Calculated properties

Zn/Ta co-doped zinc-blende GaN (16.7% Zn and 8.33% Ta, as fractions of cation sites) (cell and ions relaxed to zero stress, single Ga36Zn8Ta4N48 SQS cell) was studied in r2SCAN+rVV10, where its effective coordination number of N equals 3.9 and its mean bond length of N equals 1.957 Å.